- Hf4CuZn (P4/mmm), (110) face, 4.5 Å film: GGA-PBEsol work function 4.2 eV
- Ti2NbSn (Ama2), (110) surface, 8.5 Å film: GGA-PBEsol work function 3.9 eV
- ZrPd2In, (110) surface slab, about 7 Å thick: r²SCAN work function 4.2 eV
- Ta4WC5 (C2/m), (100) face, 18.0 Å film: HSE work function 4.2 eV
- CrPd8 (I4/mmm), (100) surface, 4.1 Å film: r²SCAN (remark: not the ground state; doubtful) work function 4.5 eV
- Si2Te3 (P-31m), isolated sheet, 1 layer: r²SCAN (remark: doubtful) work function 4.7 eV
- TiW2 (I4/mmm), (101) surface, 11.9 Å film: r2SCAN+SOC work function 4.0 eV
- Mg2RhAu (P4/mmm), (110) face, 11.4 Å film: HSE work function 4.3 eV